First-principles data

## B- and P-doped silica glass with B:P:Si = 3:2:14 (simulated as Si$_{28}$B$_6$P$_4$O$_{75}$), one Ne atom, at one cell's bottleneck, in a ring of 4 Si, 1 B, 2 P and 7 O atoms, centred 2.02 Å from the nearest atom of the undisturbed glass, closest contact Ne to O 2.41 Å
transition-state theory on r2SCAN+rVV10 results
remark: not checked against measurements; the glass is a bond-switching model; the top is approximate, as no saddle converged; uncertain by an order of magnitude or more; a real film may be far more permeable
log₁₀[P/(mol m⁻¹ s⁻¹ Pa⁻¹)] (that cell, dilute gas, 25 °C): -22.4
log₁₀[P/(mol m⁻¹ s⁻¹ Pa⁻¹)] (that cell, dilute gas, 200 °C): -19.3
log₁₀[P/(mol m⁻¹ s⁻¹ Pa⁻¹)] (that cell, dilute gas, 400 °C): -17.7
log₁₀[P/(mol m⁻¹ s⁻¹ Pa⁻¹)] (that cell, dilute gas, 900 °C): -16.0

## P-doped Σ13 (31$\bar{4}$0)[0001] symmetric tilt grain boundary in hcp Ru, one solute atom per 0.83 nm²
DFT-r2SCAN results
remark: this method missed its lab check
energy change on moving the solute from a substitutional site in bulk Ru to the most stable segregation site: -2.24 eV